A Si dangling bond (backed by three Si, a centre of the Pb family) with added F near the interface of SiO2 on Si(110) (0.8 Å into the Si from interface 2) was studied in r2SCAN (remark: one site in one model; shallow levels aren't counted; a lower structure may be missing), where its charge state of lowest formation energy over the whole Si band gap equals 0.00 e.